DFT results

RbHoO2(10-14)/BaTiF6(10-10) by r2SCAN+rVV10 → interface separation energy 0.60 J/m2, shortest interfacial contact distance 2.38 angstrom, interface dipole potential -0.68 eV
Pm-3m LaMg(111) on Pm-3m Ni3Si(111) by r2SCAN+rVV10 → interface separation energy 2.77 J/m2, shortest interfacial contact distance 2.42 angstrom, work function of LaMg minus that of Ni3Si -2.66 eV